Simulation summary

According to HSE06, the (100) surface of AgB2S4O16 (P-1) (ending in O over SO2, from the bulk band edges) has an E_vac − E_CBM of 7.56 eV.
At the r2SCAN+U level, double perovskite Ba2NiWO6(100) surface (outermost layer O, subsurface 2 Ba, from the bulk band edges) shows an E_vac − E_CBM of 0.55 eV.
According to HSE06, monoclinic LaAu2(SO4)4(10-1) surface (C2/m) (outermost layer 2 O, subsurface 2 O, 2 O and 2 S, from the bulk band edges) has an E_vac − E_CBM of 5.97 eV.
According to r²SCAN, trirutile-type MgTa2O6(101) surface (outermost layer O, subsurface half a plane of Mg and O, from the bulk band edges) has an E_vac − E_CBM of 3.45 eV.
At the HSE06 level, monoclinic InAl7N8(021) surface (Cm) (outermost layer InAl3N4, subsurface N, from the bulk band edges) shows an E_vac − E_CBM of 1.57 eV.
At the r²SCAN level, orthorhombic NaYGeO4(010) surface (Pnma) (outermost layer half a plane of Na, subsurface O, from the bulk band edges) shows an E_vac − E_CBM of 2.02 eV.
According to HSE06, the (01-12) surface of MnSc2SnO6 (R3) (ending in 2 O over Mn, from the bulk band edges) has an E_vac − E_CBM of 2.19 eV.
According to HSE06, triclinic Cu2ZnSnSe3S(1-10) surface (P1) (outermost layer CuSnSeS, subsurface ZnSe, from the bulk band edges) has an E_vac − E_CBM of 4.56 eV.
According to r²SCAN, monoclinic Ba2Cu(PO4)2(100) surface (C2/m) (outermost layer half a plane of Cu, subsurface O, from the bulk band edges) has an E_vac − E_CBM of 4.53 eV.
According to HSE06, triclinic PrMoO4Br(001) surface (P-1) (outermost layer O, subsurface Br and Mo, from the bulk band edges) (remark: 4f levels left out) has an E_vac − E_CBM of 4.92 eV.
At the r²SCAN level, the (105) surface of Cu2MgSiSe4 (I-42m) (ending in Cu over Se and Mg, from the bulk band edges) shows an E_vac − E_CBM of 3.80 eV.
According to r²SCAN, orthorhombic SrSc2S4(100) surface (Pnma) (outermost layer Sr, subsurface S, from the bulk band edges) has an E_vac − E_CBM of 3.03 eV.
According to r2SCAN+rVV10, the (001) surface of Gd3CI3 (P21/m) (ending in 2 I over Gd, from the bulk band edges) has an E_vac − E_CBM of 3.16 eV.
At the HSE06 level, tetragonal PdSi3P4(102) surface (I-42m) (outermost layer PdSi3P4, subsurface PdSi3P4, from the bulk band edges) shows an E_vac − E_CBM of 4.79 eV.
According to r2SCAN+rVV10, triclinic C12H12CdI2N6(11-1) surface (P-1) (outermost layer 2 H, subsurface 2 H and C2I, from the bulk band edges) has an E_vac − E_CBM of 4.27 eV.
According to r2SCAN+U, triclinic Fe2B2O5(10-1) surface (P-1) (outermost layer O, subsurface Fe, B and 2 O, from the bulk band edges) has an E_vac − E_CBM of 2.13 eV.
At the HSE06 level, the (001) surface of InAsS3 (Pnma) (ending in S over As, from the bulk band edges) shows an E_vac − E_CBM of 4.94 eV.
At the HSE06 level, monoclinic Mg2TaN3(100) surface (C2/c) (outermost layer MgN, subsurface TaN, from the bulk band edges) shows an E_vac − E_CBM of 1.73 eV.
According to r2SCAN+U, a (001) slab of monoclinic Sr2Mn(PO4)(P2O7) (P21/c) (outermost layer half a plane of O, subsurface half a plane of O and P, from the bulk band edges) has an E_vac − E_CBM of 6.32 eV.
According to r²SCAN, the (11-2) surface of Cu3GaAl2Se6 (C2) (ending in 3 Cu over 3 Se, 3 Cu, 3 Se and 3 Al, from the bulk band edges) has an E_vac − E_CBM of 4.01 eV.
According to r²SCAN, the (10-14) surface of GdAlO3 (R-3c) (ending in O over GdAlO, from the bulk band edges) has an E_vac − E_CBM of 2.61 eV.
At the HSE06 level, triclinic As2Te3O11(010) surface (P-1) (outermost layer O (out of AsTeO), subsurface O, O, AsTe (out of AsTeO) and O, from the bulk band edges) shows an E_vac − E_CBM of 3.45 eV.
At the HSE06 level, the (210) surface of Mg6HfS8 (Fm-3m) (ending in HfS2 (out of Mg2HfS4) over Mg4S4, from the bulk band edges) shows an E_vac − E_CBM of 3.04 eV.
According to HSE06, orthorhombic LaLuO3(010) surface (outermost layer half a plane of LaO, subsurface O, from the bulk band edges) has an E_vac − E_CBM of -1.55 eV.
At the r²SCAN level, the (11-1) surface of Ba2SrTeO6 (C2/m) (ending in O over 2 Ba, from the bulk band edges) shows an E_vac − E_CBM of 0.22 eV.
According to HSE06, a (100) slab of orthorhombic Na2UO2(BO3) (Cmcm) (outermost layer Na (out of NaO), subsurface O (out of NaO) and UO3B, from the bulk band edges) has an E_vac − E_CBM of -0.78 eV.
At the HSE06 level, tetragonal LiCaUF8(101) surface (I-4) (outermost layer F, subsurface F and F, from the bulk band edges) shows an E_vac − E_CBM of 6.10 eV.
At the HSE06 level, monoclinic Ba4WN4Cl2(100) surface (P21/m) (outermost layer half a plane of Ba, subsurface N, from the bulk band edges) shows an E_vac − E_CBM of -0.01 eV.
At the r2SCAN+rVV10 level, rhombohedral Cd5SeS4(11-20) surface (R3m) (outermost layer Cd5SeS4, subsurface Cd5SeS4, from the bulk band edges) shows an E_vac − E_CBM of 4.86 eV.
At the r²SCAN level, monoclinic BaSn(AsO4)2(001) surface (C2/m) (outermost layer half a plane of Ba, subsurface O, from the bulk band edges) shows an E_vac − E_CBM of 1.10 eV.
At the r²SCAN level, tetragonal Zn2SnSiAs4(101) surface (I-4) (outermost layer Zn, subsurface As, from the bulk band edges) shows an E_vac − E_CBM of 4.04 eV.
At the HSE06 level, orthorhombic Mg2WO5(100) surface (Cmcm) (outermost layer Mg2WO5, subsurface Mg2WO5, from the bulk band edges) shows an E_vac − E_CBM of 3.98 eV.